DFT results

1. NiCo2Fe3 (P4/mmm), neutral cobalt on the nickel site, 24-atom cell, from the pure elements: MACE-MPA-0 (machine-learned potential) formation enthalpy -0.3 eV
2. ZrWN2 (P-6m2), (11-20) surface, 7.3 Å film: r²SCAN+rVV10 work function φ 2.8 eV
3. (110)-oriented Li4NH surface (I41/a), 3.4 Å film: PBE+D2 (remark: doubtful: it includes the strain energy of another functional's geometry) specific surface energy 1.0 J/m2
4. (100)-oriented ThSbTe surface (P4/nmm), 8.8 Å film: r²SCAN+SOC (remark: doubtful: it includes the strain energy of another functional's geometry) specific surface energy 0.7 J/m2
5. 1T-TiSe2, 2D slab, 4 layers: r2SCAN work function φ 5.5 eV
6. MoGeSi (Pnma): PBEsol E_f -0.4 eV atom⁻¹
7. zinc-blende AlAs (F-43m), (110) surface, 16.2 Å film: PBE+D3(BJ) specific surface energy 1.0 J/m2
8. (11-20)-oriented Ga2InAs3 surface (P3m1), 8.3 Å film: PBE EA 4.0 eV
9. CsCd4As3 (R-3m), (11-20) surface, 11.2 Å film: r2SCAN specific surface energy 0.4 J/m2
10. (100)-oriented alpha-AlRbF4 surface (P4/mbm), 7.8 Å film: PBE ionisation energy 7.4 eV
11. In (Fm-3m), (001) surface, 14.4 Å film: PET-MAD-S 1.6 (machine-learned potential) specific surface energy 0.4 J/m2 [experimental value: In (I4/mmm): mean surface energy = 0.674 J/m² (high temperature, near melting point)]
12. H2CrO2 (Cmc21), sheet, 2 layers: r2SCAN (remark: not the ground state) electron effective mass m* 0.62 m₀